Calculations on orthorhombic Sr2Zn3O5 (space group No. 71) with HSE yield a formation energy per atom of -1.94 eV/atom.
Calculations on cubic Bi12SnO20 (space group No. 197) with r²SCAN yield a cell volume per atom of 16.4 Å3/atom.
Calculations on Na4Ni7O16 (space group P-1) with r2SCAN+U yield a crystallographic density D_x of 4.30 g cm⁻³ and a ΔE vs. competing phases of 57 meV/atom.
Calculations on a (100)-oriented surface of orthorhombic MgZn3As3 (space group No. 44) with r²SCAN yield a surface energy γ of 0.48 J/m2.
With r²SCAN, we obtain for tetragonal Cu2NiSi (space group No. 119) a shear modulus of 51 GPa and an elastic modulus (E) of 141 GPa.
With r²SCAN, we obtain for a neutral Al vacancy (VAl) in tetragonal MnAlSi (space group No. 107) (in the aluminum-rich limit) a defect formation energy of 3.04 eV.
Calculations on rhombohedral Ta3W2Ni4 (space group No. 166) with r²SCAN yield an average energy of a set of vacancies of 2.35 eV.
With r²SCAN, we obtain for Y7H2O7F5 (space group C2/m) a formation energy per atom of -3.72 eV/atom.
Calculations on trigonal Sc8B8N3Cl (space group No. 156) with r²SCAN (remark: the magnetic order is undecided) yield a maximum local moment m_max of 0.22 Bohr magnetons, a saturation magnetisation μ_0M_s of 0.02 T, an abs((N_↑ − N_↓)/(N_↑ + N_↓)) at E_F of 3 % and a magnetic energy difference ΔE = E_other − E_FM (lowest-energy other order) of 2 meV per magnetic atom.
With r²SCAN, we obtain for monoclinic BaLaBiZnO6 (space group No. 7) a compression modulus of 128 GPa.
Calculations on rhombohedral AgNpO4 (space group No. 166) with HSE yield a computed min. direct gap of 2.07 eV.
With r²SCAN, we obtain for tetragonal HfNiPd (space group No. 129) a crystallographic density D_x of 12.34 g cm⁻³, a ΔE vs. competing phases of 85 meV/atom, a cohesion energy of 5.62 eV/atom and an electronic DOS g(E_F) of 0.67 per eV per atom.
With r²SCAN, we obtain for the (10-10) surface of MgRh2Ga (space group P63/mmc) a surface energy γ of 1.50 J/m2.
Calculations on monoclinic Ag2Hg2SiSe3S2 (space group No. 5) with r²SCAN yield a shear modulus of 14 GPa and an elastic modulus (E) of 37 GPa.
Calculations on tetragonal LiBeVO4 (space group No. 82) with PBE0 yield a total magnetic moment per atom of 0.00 Bohr magnetons per atom.
With r²SCAN, we obtain for monoclinic lanthanum orthovanadate a crystallographic density D_x of 5.04 g cm⁻³, a ΔE vs. competing phases of 10 meV/atom and a cohesion energy of 6.60 eV/atom.